Computed values

Compound	Symmetry	Case	Functional	Remark	Result
pristine surface of amorphous HfO2	-	Cl atom (in Cl3Hf; bonded to Hf; Cl-Hf 2.34 Å) of reacted HfCl4 (split into Cl3Hf (on Hf and O) and Cl (on Hf)), at a coverage of 0.84/nm²	PBEsol ΔSCF on r²SCAN+rVV10 geometries	its lab check passed, but had no case like this; one small patch, and a learned potential made the glass; other products may be lower	Cl 2p3/2 binding energy (referenced to the vacuum level of the adsorbate-free surface, calibrated to one measured line) 204.05 eV
splitting of chemisorbed SiBrI2 into adsorbed SiI2 and a bromine adatom on Si-terminated Mo5Si3(110)	-	-	RPBE//rev-vdW-DF2	further bonds break past the saddle	barrier height from the adsorbed reactant to the transition state 0.13 eV
BN	F-43m	N vacancy, q = +3	PBEsol (partly with r²SCAN force constants) + T-matrix	not checked against measurements; the defect's scattering is probably a little low; a charged defect's resonance can depend on the cell's size; a lower structure may have been missed; this charge state may not be the stable one	lowest phonon resonance frequency (sharp or broad resonance) in the scattering phase shifts 18 THz
the reaction SiH4* → SiH3* + H* on Rh(111) precovered with 11.9 F per nm²	-	1.01 nm² cell	optB88-vdW//rev-vdW-DF2	the same calculation in rev-vdW-DF2 missed its lab check on clean surfaces' barriers; it may split as it lands	barrier height from the adsorbed reactant to the transition state 0.82 eV
a-InGaZnO4 with 6.9 surface OH sites per nm²	-	band of the scissor of SiH2 bonded to two O (one mode per cell) at the reacting site after the step O-H* + O-SiH2(NHtBu)* → (O)2SiH2* + tBuNH2 (earlier: SiH2(NHtBu)2 binds at O-H and loses NHtBu as tBuNH2), cell area 1.2 nm²	rev-vdW-DF2	such values missed their lab check in r2SCAN+rVV10; one small patch, and a learned potential made the glass; the product may have lower forms	wave number (harmonic) 961 cm⁻¹
amorphous Ga-Zn-O with Ga:Zn = 5:1	-	O atom (bonded to 2 Ga and 1 Zn; 2.87 Å from the defect) at interstitial H (charge -1; as H on metal; nearest metals Ga at 1.6 Å, Ga at 2.7 Å, Ga at 3.2 Å, Ga at 3.2 Å and Zn at 3.4 Å)	LAK on r²SCAN geometries	such values missed their lab check; a learned potential made the glass; usually not the lowest form at this charge; includes a lasting rearrangement of the glass	¹⁷O quadrupolar coupling constant C_Q 5.35 MHz
isolated Mn adatom at the A step of stepped Ni(111) (square microfacet)	-	-	transition-state theory on r²SCAN+rVV10 with RPBE's prefactor	this method missed its lab check on barriers	step-down hop rate per path at 25 °C 37000 s⁻¹; step-down hop rate per path at 100 °C 1.3e+06 s⁻¹; step-down hop rate per path at 250 °C 7.3e+07 s⁻¹; step-down hop rate per path at 400 °C 6.8e+08 s⁻¹
gaseous Re(SiClF2)Cl4	-	-	PW6B95-D3(BJ)//ωB97X-D3(BJ)	the singlet is spin-contaminated, so the true gap may be twice this; strong spin-orbit coupling is left out	S–T gap (E_singlet − E_triplet) 24.0 kJ/mol